compound & space group & case & method & remark & result \\
\hline
m-hafnium oxide & - & complex of substitutional Mg on the Hf site and substitutional W on the Hf site, ground-state configuration in each charge state & HSE06 hybrid DFT & not checked against measurements & algebraically smallest eigenvalue of Pij, the elastic dipole tensor, in the 0 charge state (positive if the crystal expands) -11.3 eV; middle principal value of the elastic dipole tensor Pij at q = 0 (positive = expands the crystal) -7.5 eV; largest principal value of the elastic dipole tensor in charge state 0 (positive for lattice expansion) -6.3 eV \\
amorphous In-Zn mixed oxide with a molar In-to-Zn ratio of 2:1 & - & 48 In atoms, melt-quench model no. 8, without defects & r2SCAN meta-GGA & such values missed their lab check, which had only other elements; a learned potential made the glass & overall mean magnitude of the ¹¹⁵In NMR quadrupolar coupling C_Q 197 MHz; average absolute nuclear quadrupole coupling constant (C_Q) of ¹¹⁵In for the 3 sites with 4-fold oxygen coordination 266 MHz; average absolute nuclear quadrupole coupling constant (C_Q) of ¹¹⁵In for the 22 sites with 5-fold oxygen coordination 211 MHz; average absolute nuclear quadrupole coupling constant (C_Q) of ¹¹⁵In for the 23 sites with 6-fold oxygen coordination 174 MHz \\
2-atom tungsten nucleus on the clean InP(110) surface & - & putative global minimum, including any reaction with the surface & HSE06+D3(BJ)//r²SCAN+rVV10 & the same calculation in r2SCAN+rVV10 missed its lab check; an atom lies within the surface; the lowest form lies wholly beneath the top layer; it reacts with the surface, and a lower structure may well be missing & Eb = [n E_adatom/slab − E_cluster/slab − (n − 1) E_slab]/n 0.57 eV \\
adsorbate-free rutile-type TiO2(110) & - & ordered monolayer of the sulfonic acid C8H18O3S (R-SO3H → RSO3* + H*, R = octyl, H* on a surface anion), 2-molecule cell, 3.49 molecules/nm² & optB88-vdW on rev-vdW-DF2 geometries & this kind of calculation missed its lab check; sensitive to the slab's thickness; such changes were mostly too negative & change in work function after coating, taken as the vacuum-level step with band bending neglected -0.59 eV \\
monoclinic zirconia & P21/c & complex of substitutional F on the O site and substitutional Ti on the Zr site, ground-state configuration in each charge state & DD-r²SCAN & the supercell may bias an open shell's anisotropy; not checked against measurements & algebraically smallest eigenvalue of Pij, the elastic dipole tensor, in the 0 charge state (positive if the crystal expands) -7.2 eV; middle principal value of the elastic dipole tensor Pij at q = 0 (positive = expands the crystal) -4.7 eV; largest principal value of the elastic dipole tensor in charge state 0 (positive for lattice expansion) -1.7 eV \\
amorphous In-Ga-Zn-O (In:Ga:Zn = 1:4:1) & - & Ga atom (neighbours O at 1.88, 1.90 and 1.98 Å; H at 2.16 Å; nearest metal Ga at 2.64 Å; 1.57 Å from the defect) at an O vacancy with one H 2.2 Å away (charge 0; as H on metal; the missing O was bonded to 3 Ga; the metals nearest to the vacant site are Ga at 1.6 Å, Ga at 1.7 Å, Ga at 2.4 Å, Ga at 3.7 Å and Ga at 3.7 Å) & r2SCAN meta-GGA & a learned potential made the glass; this form is never the stable one in HSE06 & Ns↑ − Ns↓ in the atom's PAW sphere 0.083 electrons; on-site p spin magnetisation within the PAW radius 0.068 electrons; net spin of d character in the atom's projector augmented-wave sphere 0.007 electrons \\
β-Si3N4(0001) with 6.0 NH2 and 6.0 NH per nm² & - & band of the antisymmetric deformation of CH3 bonded to O (4 modes per cell) at the reacting site after the step N-H* + SiPh(OMe)3 → N-SiPh(OMe)2* + MeOH, 1.5 nm² cell & r²SCAN+rVV10 & not checked against measurements; the product may have lower forms & infrared intensity I⊥ (per cell, field perpendicular to the surface plane) 3.2 km/mol \\
H diffusion along the Σ3 (111)[1-10] symmetric tilt grain boundary in bcc W & - & - & RPBE & the same calculation in r2SCAN missed its lab check & excess energy of H on a substitutional site over the most favorable H configuration there 1.52 eV; E(H_i) − E(most stable H state there) 0.00 eV \\
adlayer of dmap on Ni/Si-terminated NiSi(010) (axes b < a < c) & - & 1.73 nm² cell, dmap: 1-dimethylamino-2-propoxide & rev-vdW-DF2 & not checked against measurements & adsorbate formation energy, averaged over the adlayer at 0.6/nm², with respect to CH4(g), H2O(g), NH3(g) and H2(g) 2.13 eV; adsorbate formation energy, averaged over the adlayer at 1.2/nm², with respect to CH4(g), H2O(g), NH3(g) and H2(g) 2.16 eV; adsorbate formation energy, averaged over the adlayer at 1.7/nm², with respect to CH4(g), H2O(g), NH3(g) and H2(g) 2.45 eV; adsorbate formation energy, averaged over the adlayer at 2.3/nm², with respect to CH4(g), H2O(g), NH3(g) and H2(g) 2.63 eV; adsorbate formation energy, averaged over the adlayer at 2.9/nm², with respect to CH4(g), H2O(g), NH3(g) and H2(g) 2.87 eV; adsorbate formation energy, averaged over the adlayer at 3.5/nm², with respect to CH4(g), H2O(g), NH3(g) and H2(g) 3.09 eV \\
zinc-blende GaP & F-43m & Ir on Ga's site, net spin 1 μB at charge +1 and 0 μB at charge 0 & DD-r²SCAN & the spin is unsure; a lower electronic state was found; such values missed their lab check & emission bandwidth at 0 K for electron capture by a center of charge +1 0.11 eV; emission bandwidth at 0 K for hole capture by a center of charge 0 0.15 eV \\
2H-WS2 (P63/mmc) with C on 2.08% of the S sites (7.7×10²⁰ cm⁻³) & - & bulk layered crystal, periodic array of neutral dopants, at the undoped r2SCAN+rVV10 lattice, no spin-orbit coupling & r²SCAN on r²SCAN+rVV10 geometries & not checked against measurements; the valence band edge is ill-defined & theoretical in-gap impurity band centroid above the valence band edge 0.39 eV; theoretical lowest energy of the dopant-induced band in the gap, referenced to the top of the valence band 0.34 eV; theoretical upper edge of the dopant-induced band in the gap with respect to the valence-band maximum 0.48 eV; fractional occupation of the impurity band in the band gap 0.0 %; weight of the in-gap impurity states on the C site 21 %; fraction of the in-gap impurity band localized on the nearest neighbors of C 11 % \\
amorphous In-Ga mixed oxide with a molar In-to-Ga ratio of 1:5 & - & Ga atom (bonded to 4 O; 3.65 Å from the defect) at an O vacancy (charge 0; the missing O was bonded to 1 In and 2 Ga; nearest metals Ga at 1.5 Å, Ga at 1.7 Å, In at 2.2 Å, Ga at 3.5 Å and Ga at 3.6 Å) & HSE06 on r²SCAN geometries & such values missed their lab check; a learned potential made the glass & ⁷¹Ga quadrupole coupling C_Q (eQV_zz/h) -9.4 MHz \\
nickel replacing one molybdenum atom 2.4 Å beneath the silicon-terminated (10-11) face of hexagonal MoSi2 & - & - & r²SCAN+rVV10 on rescaled rev-vdW-DF2 geometries & the same calculation in rev-vdW-DF2 missed its lab check on pure metals & substitutional formation energy referenced to ferromagnetic solid Ni and to solid Mo 1.03 eV; segregation energy E_seg with respect to the same type of site at a depth of 4.6 Å (negative if this site is favoured) -0.81 eV \\
unpassivated Ta(110) surface & - & reaction CoCp(CO)2 → Co(C5H5)(CO)* + CO* (dissociative adsorption), A = 1.23 nm² per surface cell & rev-vdW-DF2//r²SCAN+rVV10 & not checked against measurements & adsorption energy before reaction (negative if bound) -5.79 eV; energy of the product relative to the separated reactants -5.41 eV; reaction energy at the most stable site found, from separated reactants to product -5.95 eV \\
Al2O3 on GaN(0001) & - & Ga atom (bonded to 1 O at 1.89 Å and 3 N at 1.95 to 1.96 Å; 2.3 Å from the defect's centre; 0.7 Å into the GaN from the interface at the Ga face (0001) of GaN) at interstitial H (charge +1; 2.2 Å into the GaN from the interface at the Ga face (0001) of GaN) in a stack & r²SCAN ΔSCF on HSE06 geometries & atoms' shifts narrowly missed their lab check; one small model of the interface; the glass has partly ordered & Ga 2p chemical shift relative to the same atom in the absence of the defect 0.40 eV \\
V_O+H near the interface of the HfO2/SiO2/Si(001) stack (model 2) & - & 1.0 Å into amorphous SiO2 from interface 1, the upper Si(001) face against SiO2 & r2SCAN meta-GGA & one site in one model; one charge is only metastable; the same calculation in HSE06 missed its lab check & Et − Ev (0/-1), Si 1.02 eV \\
tetragonal germanium dioxide & - & substitutional Sr on the Ge site & DD-RSH-CAM & a further charge may be stable & maximum stable charge state, q_max 0.00 e; lowest stable net charge -2 e \\
gas-phase dissociative electron attachment e⁻ + V(NtBu)Cl3 → V(NtBu)Cl2⁻ + Cl & - & - & r²SCAN-D4//ωB97X-D3(BJ) & not checked against measurements & thermochemical reaction threshold ΔE(0 K) 1.77 eV \\
gallium arsenide (GaAs) & - & complex of an As-on-Ga antisite defect and substitutional Zn on the Ga site, ground-state configuration in each charge state & r2SCAN meta-GGA & - & Ω_rel for q = -1 with EF at the valence-band maximum 9.9 Å³; relaxation volume (charge state -1, electron reservoir at the CBM) -7.8 Å³; min. slope of formation energy vs. (001) biaxial tensile strain across orientational variants of the defect, q = -1, EF = VBM -53 meV/%; biaxial strain coefficient of the defect formation energy ((001) plane, tensile positive), highest value over all orientations, charge state -1, Fermi energy at the valence-band edge -49 meV/%; rate of change of the formation energy with uniaxial-stress tensile strain along [110], q = -1, Fermi energy at the valence band edge, lowest value over orientations -39 meV/%; formation energy change per unit tensile strain under [110] uniaxial stress, highest value over orientations, q = -1, EF at the valence band maximum -9 meV/% \\
α-cristobalite SiO2(101) with 2.4 OSiMe3 and 2.4 OH per nm² & - & C atom (in a molecule with no bond to the surface; bonded to 3 H and O; C-O 1.39 Å; one of 3 alike) of intact adsorbed Hf(OMe)4, coverage 0.61 per nm² & r²SCAN ΔSCF on r²SCAN+rVV10 geometries & not checked against measurements; one of several forms of this termination & C 1s BE shift referenced to C with 3 H and one O as bonded neighbours in Hf(OMe)4 vapour -0.45 eV; initial-state part of the C 1s shift (relative to C bonded to 3 H and O in gaseous Hf(OMe)4) 0.26 eV; final-state (screening) part of the C 1s shift (relative to C bonded to 3 H and O in gaseous Hf(OMe)4) -0.71 eV \\
surface reaction CH2C(O)O_ads → CHC(O)O_ads + H_ads on single-crystal Ir(100) & - & - & RPBE//rev-vdW-DF2 & not checked against measurements & energy of reaction with all species adsorbed separately -0.34 eV \\
SiCl3CH3(ads) on Ti5Si3(0001) with Si/Ti termination & - & - & optB88-vdW//rev-vdW-DF2 & the same calculation in rev-vdW-DF2 missed its lab check; the program warned about an electronic state & adsorption energy (negative values indicate binding) -1.09 eV; energy of formation from CH4(g), SiH4(g), HCl(g) and H2(g) -3.55 eV \\
amorphous In-Zn mixed oxide with a molar In-to-Zn ratio of 1:3 & - & O atom (bonded to 4 Zn; 2.81 Å from the defect) at an O vacancy with one H 2.5 Å away (charge -1; as H on metal; the missing O was bonded to 1 In and 3 Zn; the metals nearest to the vacant site are Zn at 1.5 Å, Zn at 1.7 Å, In at 2.1 Å, Zn at 2.1 Å and Zn at 3.1 Å) & LAK on r²SCAN geometries & such values missed their lab check; a learned potential made the glass; it may ionize in a larger cell; metals trap two of the electrons, and in HSE06 such forms are almost never as stable as charge +1 & nuclear quadrupole coupling constant C_Q of ¹⁷O 2.49 MHz \\
amorphous In-Ga-Zn oxide (In:Ga:Zn = 2:1:3) & - & O atom (bonded to 1 In, 1 Ga and 2 Zn at 1.89 to 2.17 Å), defect-free, quenched sample 6 & r2SCAN meta-GGA & such values missed their lab check; a learned potential made the glass & nuclear quadrupole coupling constant C_Q of ¹⁷O 1.69 MHz; electric field gradient asymmetry parameter 0.45 \\
diamond (carbon) & - & complex of a Be substitutional and a C vacancy, charge -2, spin 1, about C3v symmetry, nucleus: C with 4 C at 1.54 to 1.56 Å, 2.47 Å from the atom with the most spin, mean of 3 alike & PBEsol on HSE06 geometries & - & ¹³C Fermi contact term a 11.1 MHz; axial component b of the carbon-13 hyperfine tensor (A∥ = a + 2b) 1.59 MHz; spin density integrated over the atom's Voronoi cell 0.024 electrons \\
copper (Cu) & Fm-3m & complex of the C interstitial and a Cu vacancy & PBEsol + defect scattering theory & - & dilute-limit defect resistivity per at.% 8.31 μΩ cm per at.% \\
amorphous InGaZnO4 surface with OH at an areal density of 6.9 nm⁻² & - & surface O atom (bonded to Ga, and to Si of the adsorbate; 0.3 Å below the adsorbate-free surface's top heavy atom; one of 2 alike) beside the adsorbed product of the step O-H* + O-SiH(NMe2)2* → (O)2SiH(NMe2)* + HNMe2 (earlier: SiH(NMe2)3 binds at O-H and loses NMe2 as HNMe2), coverage = 0.86/nm2 & PBEsol ΔSCF on r²SCAN+rVV10 geometries & its lab check passed, but had no case like this; one small patch, and a learned potential made the glass; the surface is metastable, as it has a lower form; the product may have lower forms & binding energy Eb of the oxygen 1s level with respect to the vacuum level of the surface without adsorbates (calibrated to one measured line) 535.60 eV; O 1s core-level shift with respect to the substrate line 0.95 eV \\
purple plague (AuAl2) & Fm-3m & free-standing (110) slab, 1.49 nm thick,, number of atomic layers N = 7 & PBEsol on rescaled r²SCAN geometries & this method missed its lab check on elements' work functions & Φ 4.64 eV \\
perovskite CaTiO3 with 1 Zn for Ti and 2 Ta for Ti in 8 formula units & - & lowest arrangement found, stress-free, space group P1, pseudocubic axes a ≤ b ≤ c & DFT (PBEsol) & not checked against measurements; includes local shifts around the defects & polar displacement parallel to a averaged over titanium sites 0.026 Å; average b-axis polar displacement of titanium atoms 0.010 Å; mean Ti polar displacement ⟨uc⟩ 0.047 Å \\
polar orthorhombic (Pca21) Hf0.25Zr0.75O2 with Ca on 3.12% of the cation sites and compensating vacancies on 1.56% of the O sites & - & stress-free, one quasi-random Zr24Hf7CaO63 cell, uniform polarization reversal with oxygen crossing the cation planes, through Pbcm & DFT (PBEsol) & not checked against measurements & energy barrier to polarisation reversal, ΔEb 142.4 meV per formula unit; E_reversed − E_initial (dopants fixed in place) 0.1 meV per formula unit; switched charge density along c divided by two (Ps) 65.4 μC/cm2 \\
monoclinic (P21/c) Hf0.5Zr0.5O2 with La on 6.25% of the cation sites and Cl on 3.12% of the anion sites & - & stress-free, one quasi-random Hf15Zr15La2O62Cl2 cell & r2SCAN meta-GGA & not checked against measurements & energy referenced to the polar Pca21 structure -49.4 meV per formula unit \\
Ge4SeS3 & P-1 & substitutional Sn on the Se site, atomically ordered alloy & r²SCAN+rVV10 & this charge state isn't settled & nearest-neighbour Sn–Ge distance, charge state +4 2.73 Å; displacement of Sn from the lattice site in charge state +4 1.74 Å; nearest-neighbour Sn–Ge distance, charge state +1 2.71 Å; displacement of Sn from the lattice site in charge state +1 0.41 Å; nearest-neighbour Sn–Ge distance, charge state 0 2.67 Å; displacement of Sn from the lattice site in charge state 0 0.21 Å \\